{"compound": "Ba10CaLa", "space_group": "I4/mmm", "method": "HSE06", "polycrystalline transverse sound velocity [km/s]": 1.175, "Debye temperature (elastic) [K]": 98.42}
{"compound": "InAl3P2SbAs", "space_group": "Amm2", "system": "at 6 GPa", "method": "PET-MAD-S 1.6 (machine-learned potential)", "remark": "without LO-TO splitting", "top zone-centre optical mode [cm⁻¹]": 438}
{"compound": "Ag5Pt", "space_group": "Cmmm", "method": "PBEsol", "density of electronic states g(E) within roughly 0.2 eV on either side of the Fermi level [states/eV per atom]": 0.263, "Hill-averaged shear modulus G_H [GPa]": 41.81, "E_VRH [GPa]": 114.1, "Poisson's ratio ν_H in the Hill approximation": 0.365, "longitudinal acoustic velocity (polycrystalline average) [km/s]": 3.967, "polycrystalline transverse sound velocity [km/s]": 1.830}
{"compound": "Eu2O2Se", "space_group": "P-3m1", "system": "under uniaxial strain of -2% in the [11-20] direction", "method": "HSE06", "average volume per atom [Å^3/atom]": 18}
{"compound": "Ge (germanium)", "space_group": "Cmmm", "method": "HSE06", "density of electronic states g(E) within roughly 0.4 eV on either side of the Fermi level [states/eV per atom]": 0.342, "ω_max(Γ) of the simulation cell [cm⁻¹]": 163.9}
{"compound": "CsTlCu2Br3Cl", "space_group": "P1", "method": "LDA", "average volume per atom [Å^3/atom]": 30}
{"compound": "NaZnP", "space_group": "P6_3/mmc", "method": "HSE06", "calculated E_gap [eV]": 2.0}
{"compound": "CsNaS", "space_group": "P63/mmc", "method": "r²SCAN", "average κ_L at 300 K [W m⁻¹ K⁻¹]": 1.430, "phonon thermal conductivity perpendicular to the c-axis at 300 K [W m⁻¹ K⁻¹]": 1.671, "phonon thermal conductivity along the c-axis at 300 K [W m⁻¹ K⁻¹]": 0.949, "mean κ_lat of the monoisotopic crystal at T = 300 K [W m⁻¹ K⁻¹]": 1.432}
{"compound": "NbMo4Pt2Ru", "space_group": "P-4m2", "method": "r²SCAN", "average volume per atom [Å^3/atom]": 16}
{"compound": "CuBC4N4", "space_group": "P-43m", "system": "-2.4% biaxial strain in the (111) plane", "method": "LDA", "elastic strain energy [meV atom⁻¹]": 2.427, "average in-plane normal stress (+ tensile, − compressive) [GPa]": -0.813}
{"compound": "CuAuSn", "space_group": "P4/nmm", "method": "LDA", "density of electronic states g(E) within roughly 0.2 eV on either side of the Fermi level [states/eV per atom]": 0.362}
{"compound": "Zn2SnSiN4", "space_group": "I-4", "method": "LDA", "harmonic mean of the directional hole effective masses [m₀]": 1.152, "Hill-averaged shear modulus G_H [GPa]": 96.75, "E_VRH [GPa]": 247.3, "C11 [GPa]": 262.4, "C12 [GPa]": 141.8}
{"compound": "MgZn5S5Se", "space_group": "P3m1", "method": "PBEsol", "E_f [eV atom⁻¹]": -0.9}
{"compound": "Mn3CoB2", "space_group": "Fmm2", "method": "PBEsol", "remark": "doubtful: the cell and its end members may not have kept one structure", "mixing enthalpy with respect to I4/mcm Mn2B and I4/mcm Co2B [meV atom⁻¹]": 42.37}
{"compound": "BeO", "space_group": "Pm-3n", "measured": "BeO (P63mc): shear modulus = 161.8 GPa (polycrystal, 298 K), Young's modulus = 352 GPa, Poisson's ratio = 0.26 (ceramic)", "method": "PET-OMAD-S (machine-learned potential)", "Hill-averaged shear modulus G_H [GPa]": 89.18, "E_VRH [GPa]": 227.8, "C11 [GPa]": 376.8, "C12 [GPa]": 66.92, "C44 [GPa]": 60.56, "Poisson's ratio ν_H in the Hill approximation": 0.277}
{"compound": "V3Ta2MoC6", "space_group": "P4mm", "method": "SevenNet-0 (machine-learned potential)", "minimum optical phonon frequency ω_min at the Γ point (imaginary modes negative) [cm⁻¹]": 40.76}